First-principles data

non-crystalline Ga-Zn oxide of metal composition Ga:Zn = 1:5, Zn atom (bonded to 3 O and 1 H; to 3 O without the defect; 2.11 Å from the defect) at an O vacancy holding two H (charge 0; as two H on metals; the missing O was bonded to 4 Zn; nearest metals Zn at 1.7 Å, Zn at 1.8 Å, Zn at 2.8 Å, Zn at 2.9 Å and Zn at 3.7 Å)
functional: r²SCAN
remark: such values missed their lab check; a learned potential made the glass
⁶⁷Zn quadrupolar coupling constant C_Q: 44.8 MHz
EFG tensor asymmetry: 0.38

antipolar orthorhombic Pbca ZrO₂ with a scandium cation fraction of 6.25% and a compensating oxygen-vacancy concentration of 1.56% of O sites, zero stress, one Zr₃₀Sc₂O₆₃ special quasirandom structure (SQS)
functional: r2SCAN+rVV10
remark: not checked against measurements
short lattice constant of the pseudocubic cell: 5.033 Å
intermediate axis length of the pseudocubic unit cell: 5.095 Å
longest edge of the pseudocubic cell: 5.251 Å